NiV₅ (Cmmm)
functional: r2SCAN
logarithmic volume derivative of the magnetic moment: 10.5
inverse volume compressibility: 180 GPa

MnYBa₃S₆ (R3̄c)
functional: r²SCAN+rVV10
logarithmic volume derivative of the magnetic moment: 0.26
inverse volume compressibility: 56.7 GPa

Cu₄Pd₅V (Pmma)
functional: r2SCAN
logarithmic volume derivative of the magnetic moment: 1.38
inverse volume compressibility: 172 GPa

Fe₇Y₃B₂ (R3̄m)
functional: r2SCAN
logarithmic volume derivative of the magnetic moment: 0.95
inverse volume compressibility: 117 GPa

GaIr₃V₂ (P4/mmm)
functional: r2SCAN
logarithmic volume derivative of the magnetic moment: 5.90
inverse volume compressibility: 256 GPa

Sn₂Sc₆P (P6̄2m)
functional: r2SCAN
logarithmic volume derivative of the magnetic moment: 1.76
inverse volume compressibility: 80.2 GPa

Ru₂Sc₇Te₂ (Imm2)
functional: r2SCAN
logarithmic volume derivative of the magnetic moment: 1.10
inverse volume compressibility: 80.0 GPa

ZrMn2BC (Cmcm)
functional: r2SCAN
logarithmic volume derivative of the magnetic moment: 2.71
inverse volume compressibility: 189 GPa

Pb₃CrLa₅ (P6̄2m)
functional: r2SCAN
logarithmic volume derivative of the magnetic moment: 0.45
inverse volume compressibility: 46.5 GPa

Ca2YWO6 (P21/c)
functional: r²SCAN+U
logarithmic volume derivative of the magnetic moment: 0.50
inverse volume compressibility: 149 GPa

ZrNiIrIn (F-43m)
functional: r2SCAN
logarithmic volume derivative of the magnetic moment: 1.18
inverse volume compressibility: 178 GPa

FePt2Al4 (R-3m)
functional: r2SCAN
logarithmic volume derivative of the magnetic moment: 1.87
inverse volume compressibility: 154 GPa